Simulation summary

Calculations on the bond-breaking step that turns adsorbed SiCl2I2 into adsorbed SiCl2I plus iodine adatom on Co/Si-terminated CoSi2(110) with optB88-vdW//rev-vdW-DF2 (remark: the same calculation in rev-vdW-DF2 missed its lab check) yield a transition-state energy relative to the adsorbed reactant of 0.27 eV and an energy of the activated complex relative to the reactant in the gas phase of -0.80 eV.
With RPBE//rev-vdW-DF2, we obtain for SiH3Cl* dissociation into SiH2Cl* and H* on Si-terminated TaSi2(10-12) with 15.7 preadsorbed F atoms per nm² (lateral cell area: 1.53 nm²) (remark: the surface itself rearranges; the layer rearranges into a lower form than its reference; an adsorbed state may be short-lived; it may split as it lands; the layer has a lower arrangement that the search missed; counts from the reactant's rearranged layer; the top may be too high, as its layer is in a higher form than the reactant's; the search may have missed a lower arrangement of the layer; may include a further rebuilding of the surface; the saddle is mainly another motion than the bond's breaking; the reactant is unbound in this method, so this means little) a transition-state energy relative to the adsorbed reactant of 1.40 eV.
Calculations on acac dissociation from adsorbed Al(C2H5)2(acac) on Al-terminated NiAl(100) (acac: acetylacetonate) with rev-vdW-DF2 (remark: this method missed its lab check; only an estimate, as no saddle converged) yield a transition-state energy relative to the adsorbed reactant of 1.06 eV and an energy of the activated complex relative to the reactant in the gas phase of -2.16 eV.
With rev-vdW-DF2, we obtain for the reaction Ru(PhEt)(chd)* → Ru(PhEt)* + chd* on Ru(0001) precovered with 7.5 O per nm² (1.59 nm² cell, PhEt: ethylbenzene, chd: 1,3-cyclohexadiene) (remark: this method missed its lab check on clean surfaces' barriers; the path may rise further; only an estimate, as no saddle converged) a transition-state energy relative to the adsorbed reactant of 1.28 eV.
Calculations on the reaction SiO* → O* + Si* on Si-terminated Mo3Si(110) precovered with 11.8 O per nm² (lateral cell area: 1.35 nm²) with RPBE//rev-vdW-DF2 (remark: the surface itself rearranges; the layer rearranges into a higher form than its reference, and a lower one may exist; the layer has a lower arrangement that the search missed; the barrier may be too high, as the path starts above the reactants' lowest state; the saddle has no imaginary mode on a rigid slab) yield a transition-state energy relative to the adsorbed reactant of 1.29 eV.
Calculations on the reaction Ni(CH2CHCH2)* → Ni* + CH2CHCH2* on Si-terminated NiSi2(111) precovered with 7.8 Si per nm² (1.15 nm² cell) with optB88-vdW//rev-vdW-DF2 (remark: the same calculation in rev-vdW-DF2 missed its lab check on clean surfaces' barriers; the surface itself rearranges; the saddle has no imaginary mode on a rigid slab; DFT didn't follow the whole path) yield a transition-state energy relative to the adsorbed reactant of 1.15 eV and an activation energy of the reverse reaction from the separately adsorbed products of 1.43 eV.
With RPBE//rev-vdW-DF2, we obtain for SiH2I2* → SiH2I* + I* on Co/Si-terminated CoSi(100) with 1.9 EtCp/nm² preadsorbed (lateral cell area: 1.56 nm²) (remark: it may split as it lands; the barrier may be too low, as DFT didn't follow the whole path) a transition-state energy relative to the adsorbed reactant of 0.79 eV.
Calculations on the reaction Hf(CH3O)(MeCp)(CH3)* → Hf(CH3O)(MeCp)* + CH3* on Hf/N-terminated HfN(100) with optB88-vdW//rev-vdW-DF2 (remark: the same calculation in rev-vdW-DF2 missed its lab check; the saddle has no imaginary mode on a rigid slab) yield a transition-state energy relative to the adsorbed reactant of 0.64 eV.